Computed values

At the r2SCAN level, ordered Ta0.5Nb0.5N (space group #187) (remark: doubtful) shows a density of states within about 0.2 eV of the Fermi level of 0.048 states/eV per atom.

According to PBE, ordered Ta0.5Nb0.5As0.5P0.5 (space group #25) (remark: doubtful) has a density of states within about 0.2 eV of the Fermi level of 0.143 states/eV per atom.

According to revPBE, Ta2NbN3 (space group #174) has a density of states within about 0.2 eV of the Fermi level of 0.103 states/eV per atom.

According to LDA (VWN), W3Ag (space group #166) has a density of states within about 0.2 eV of the Fermi level of 0.580 states/eV per atom and a mean Fermi velocity of 4.832 10⁵ m/s.